Computed values

With MACE-MPA-0 (machine-learned potential), we obtain for Ga$_{2}$AlBN$_{2}$As$_{2}$ in P3m1 a compression modulus of 87 GPa.